With DFT-PBE, we obtain for NaAgAuAs in C2/m (2 + 2 superlattice) (remark: doubtful) a DOS within ~0.4 eV of EF of 0.137 states/eV per atom.

With DFT-PBE, we obtain for bcc Fe in Im-3m a DOS within ~0.4 eV of EF of 0.935 states/eV per atom, a spin polarisation of the electronic states near the Fermi level of 32.21 %, a maximum local spin moment of 2.166 Bohr magnetons, a direction-averaged ωp of 6.723 eV and a direction-averaged resistivity scaling figure of merit (ρ0λ) of 5.398 10⁻¹⁶ Ω m². Measurements on it find an ordered moment of 2.2 μB (bcc, for Fe, 0 K, neutron diffraction) and a plasma energy of 4.1 eV.

With DFT-PBEsol, we obtain for rocksalt HfN a DOS within ~0.4 eV of EF of 0.306 states/eV per atom.

With DFT (LDA), we obtain for orthorhombic FeNi2Pd in Pmm2 a DOS within ~0.4 eV of EF of 0.952 states/eV per atom, a spin polarisation of the electronic states near the Fermi level of -60.48 % and a maximum local spin moment of 2.993 Bohr magnetons.